[r²SCAN] InMgSr4 (P4/mmm, #123): Mg quadrupolar asymmetry parameter ηQ = 0.00, In quadrupolar asymmetry parameter ηQ = 0.00
[G0W0@r2SCAN, plus r2SCAN's shift by spin-orbit coupling] tetragonal lead titanate, geometry optimized with r2SCAN: theoretical smallest direct gap = 4.04 eV
[r2SCAN + spin-orbit coupling] Fe2Pd3Pt3 (Pmmm, #47): magnetocrystalline anisotropy constant = 0.74 MJ/m³, magnetic anisotropy energy (MAE) = 0.27 meV per magnetic atom, anisotropy field = 2.0 T, κ (magnetic hardness) = 1.03, theoretical maximum energy product = 176 kJ/m³
[r2SCAN with HSE06 band edges] ZnSb2O6 (P42/mnm), W on Sb's site (remark: further charges may be stable): (+/0) defect level above the top of the valence band = 2.61 eV, (+/0) defect level below the bottom of the conduction band = 0.16 eV
[r²SCAN] amorphous Al0.8Mg0.2O1.4 on a monolayer MoSe2 substrate (remark: a learned potential made the glass; this method failed its lab check): insulator density = 2.905 g/cc, relative permittivity of the insulating film at optical frequencies = 2.667
[r2SCAN with HSE06 band edges] ordered Mg0.5Cd0.5O (Cm, #8), missing O atom (V_O), lattice site 2a (0.31 0 0.46), growth environment most favourable for its incorporation (remark: further charges may be stable): defect formation energy E^f for a mid-gap Fermi level = 0.38 eV
[r2SCAN + spin-orbit coupling] BaFeKO3 (Cmce, #64): magnetocrystalline anisotropy constant = 0.037 MJ/m³, magnetic anisotropy energy (MAE) = 0.025 meV per magnetic atom
[r²SCAN] Ca2AuGeSi2 (Fmmm): Si-site Vzz = 1.69 ×10²¹ V/m², Si quadrupolar asymmetry parameter ηQ = 0.74
[r²SCAN] IrRh5 (Amm2, #38): Ir-site Vzz = -3.39 ×10²¹ V/m², Ir quadrupolar asymmetry parameter ηQ = 0.68, magnitude of CQ(Ir) = 66.8 MHz, highest Ir NQR frequency = 35.9 MHz
[r²SCAN] K2La(NO3)5·2H2O (Fdd2, #43): root mean square displacement (RMSD) of O along the crystallographic a axis at 298 K = 0.179 angstrom, root-mean-square displacement of oxygen atoms along b at 298 K = 0.167 angstrom, root-mean-square displacement of oxygen along the c axis at 298 K = 0.178 angstrom
[r2SCAN + spin-orbit coupling] Cu3O19Ta7 (P63/m, #176) (remark: The undoped crystal's own electrons and holes change the coefficient by 10 μV/K or more up to 10¹⁸ per cm³ at 900 K, and the second set's often at heavier doping and lower temperature too. Those values hang on the gap, and on giving electrons and holes the same relaxation time. r2SCAN usually makes a gap too narrow. In the DFT code and without spin-orbit coupling, HSE06 gives these bands a gap of 2.45 eV): number density of carriers of each sign without doping at 600 K = 7.7e+14 per cm³
[r²SCAN] Y8Ni2Ru (C2/m): Curie–Weiss θ = 28 K
[r2SCAN + spin-orbit coupling] CrRh6W (P4/mmm, #123): Cr orbital moment for magnetization along the c axis = 0.014 μB, mL(Cr) with spins along the a direction = 0.015 μB
[r2SCAN+U] K2AgCoF6 (C2/m): energy above the convex hull = 2 meV per atom, density = 3.97 g/cc
[r²SCAN] FeRh3Ti8 (P4/mmm, #123): elastic stiffness C12 = 79.6 GPa
[r²SCAN] AlAu2Bi (R-3m, #166), 197Au Mössbauer spectrum: electric quadrupole splitting at the gold nucleus = 0.45 mm/s, Au-site Vzz = 4.25 ×10²¹ V/m², Au quadrupolar asymmetry parameter ηQ = 0.00